Computed values

Calculations on two-layer SnSe2 with antiparallel alignment and atomic planes ordered AbC AcB from bottom to top (strain: -4% biaxial, stacking order: bottom → top, anions: uppercase) with rev-vdW-DF2 with spin-orbit coupling (remark: not checked against measurements) yield an interlayer electrostatic potential difference (top minus bottom, averaged over each layer's atoms) of 26.3 mV. With rev-vdW-DF2 with spin-orbit coupling, we obtain for a bilayer of α-In2Se3 (fourfold side down) on α-In2Se3 (fourfold side up) in AcBbA BcCaB stacking (at +4% biaxial strain, sites lettered from the bottom, anions in capitals) (remark: not checked against measurements) an interlayer electrostatic potential difference (top minus bottom, averaged over each layer's atoms) of 18.1 mV.